Simulation summary

According to transition-state theory on optB88-vdW//r²SCAN+rVV10, bis(ethylcyclopentadienyl)ruthenium adsorbed on a full inhibitor layer of (dimethylamino)trimethylsilane (bound by SiMe3(NMe2) + H* → SiC3H9* + C2H7N; 2.3 per nm²) on rutile SnO2(110) bearing 4.7 on-top (terminal) OH and 4.7 bridging OH per square nanometre (10 Pa gas pressure, 1.29 nm² cell) (remark: not checked against measurements; sensitive to the slab's thickness; with estimated vibrations) has a base-10 logarithm of the equilibrium fractional coverage of the intact adsorbate at 250 °C, without reactions of -8.6.
According to transition-state theory on optB88-vdW//r²SCAN+rVV10, HfCl4 adsorbed on a full inhibitor layer of 1,2,4-triazole (bound by triazole + OH* → C2H2N3* + H2O; 4.2 per nm²) on amorphous HfO2 with 6.7 OH per nm² (1.19 nm² cell, gas at 10 Pa) (remark: not checked against measurements; one patch of a glass that a learned potential made; with estimated vibrations) has a base-10 logarithm of the equilibrium fractional coverage of the intact adsorbate at 250 °C, without reactions of -0.5.
At the transition-state theory on optB88-vdW//r²SCAN+rVV10 level, H2 adsorbed on a full inhibitor layer of trimethylamine (bound by NMe3 → C3H8N* + ½ H2; 3.3 per nm²) on clean Mo(110) surface (10 Pa gas pressure, 1.54 nm² cell) (remark: r2SCAN+rVV10 missed its lab check on layers' densities and losses) shows a base-10 logarithm of the equilibrium fractional coverage of the intact adsorbate at 250 °C, without reactions of -7.3.
According to transition-state theory on optB88-vdW//r²SCAN+rVV10, tricarbonyl(cycloheptatriene)molybdenum adsorbed on a full inhibitor layer of butylphosphonic acid (bound by BuPO3H2 → PC4H10O3* + ½ H2; 5.4 per nm²) on clean W(110) surface (10 Pa gas pressure, 1.48 nm² cell) (remark: not checked against measurements; with estimated vibrations) has a base-10 logarithm of the equilibrium fractional coverage of the intact adsorbate at 250 °C, without reactions of -7.1.
At the transition-state theory on r²SCAN+rVV10 level, tetrakis(dimethylamido)hafnium adsorbed on a full inhibitor layer of 1,3-diisopropylimidazol-2-ylidene (bound by IiPr → IiPr*; 1.3 per nm²) on clean Cu(111) surface (10 Pa gas pressure, 1.48 nm² cell) (remark: not checked against measurements; with estimated vibrations) shows a base-10 logarithm of the equilibrium fractional coverage of the intact adsorbate at 250 °C, without reactions of -7.3.
At the transition-state theory on r²SCAN+rVV10 level, tetrakis(dimethylamido)hafnium adsorbed on a full inhibitor layer of bis(dimethylamino)dimethylsilane (bound by SiMe2(NMe2)2 → SiC4H12N* + C2H6N*; 1.3 per nm²), less one molecule per cell, on bare cubic TaN(100), distorted (10 Pa gas pressure, 1.54 nm² cell) (remark: not checked against measurements; its electronic state is in doubt; the ideal slab's distortion is peculiar to this cell; with estimated vibrations) shows a base-10 logarithm of the equilibrium fractional coverage of the intact adsorbate at 250 °C, without reactions of 0.0.
At the transition-state theory on optB88-vdW//r²SCAN+rVV10 level, MoCl5 adsorbed on a full inhibitor layer of 1-octanethiol (bound by OctSH → C8H17S* + ½ H2; 5.6 per nm²), less one molecule per cell, on bare TiN(100) slab (10 Pa gas pressure, 1.78 nm² cell) (remark: not checked against measurements; the adsorbed precursor is ionized, so this holds only at about one per cell; the reference layer relaxed to a lower form; with estimated vibrations) shows a base-10 logarithm of the equilibrium fractional coverage of the intact adsorbate at 400 °C, without reactions of -5.3.
At the transition-state theory on optB88-vdW//r²SCAN+rVV10 level, tetrakis(dimethylamido)hafnium adsorbed on β-Si3N4(0001) with 6.0 Si-H and 6.0 NH per nm² (1.50 nm² cell, gas at 10 Pa) (remark: not checked against measurements) shows a base-10 logarithm of the equilibrium fractional coverage of the intact adsorbate at 250 °C, without reactions of -8.5.
According to transition-state theory on ωB97M-V//r²SCAN+rVV10, tris(tert-butoxy)(hydroxy)silane adsorbed on a full inhibitor layer of (dimethylamino)trimethylsilane (bound by SiMe3(NMe2) + H* → SiC3H9* + C2H7N; 2.8 per nm²) on amorphous SiO2 surface bearing 4.1 OH groups per nm² (10 Pa gas pressure, 1.45 nm² cell) (remark: not checked against measurements; one patch of a glass that a learned potential made; the slab has a lower form; with estimated vibrations) has a base-10 logarithm of the equilibrium fractional coverage of the intact adsorbate at 250 °C, without reactions of -8.6.
At the transition-state theory on rev-vdW-DF2//r²SCAN+rVV10 level, HfCl4 adsorbed on a full inhibitor layer of butanethiol (bound by BuSH + NH2* → C4H9S* + NH3; 3.4 per nm²), less one molecule per cell, on (2×1)-reconstructed Si(100) with each dimer capped by one NH2 and one H (NH2 groups all on the same side of the row) (10 Pa gas pressure, 1.18 nm² cell) (remark: not checked against measurements; with estimated vibrations) shows a base-10 logarithm of the equilibrium fractional coverage of the intact adsorbate at 250 °C, without reactions of -2.1.
At the transition-state theory on optB88-vdW//r²SCAN+rVV10 level, tetrakis(dimethylamido)hafnium adsorbed on a full inhibitor layer of octylphosphonic acid (bound by OctPO3H2 → PC8H18O3* + ½ H2; 5.7 per nm²), less one molecule per cell, on clean Ru(0001) surface (10 Pa gas pressure, 1.57 nm² cell) (remark: not checked against measurements; the reference layer relaxed to a lower form; with estimated vibrations) shows a base-10 logarithm of the equilibrium fractional coverage of the intact adsorbate at 250 °C, without reactions of -6.3.
At the transition-state theory on rev-vdW-DF2//r²SCAN+rVV10 level, WOCl4 adsorbed on a full inhibitor layer of aniline (bound by aniline + OH* → C6H6N* + H2O; 4.5 per nm²), less one molecule per cell, on amorphous Al2O3 with 7.2 OH per nm² (1.11 nm² cell, gas at 10 Pa) (remark: not checked against measurements; one patch of a glass that a learned potential made; the slab has a lower form; with estimated vibrations) shows a base-10 logarithm of the equilibrium fractional coverage of the intact adsorbate at 400 °C, without reactions of -9.5.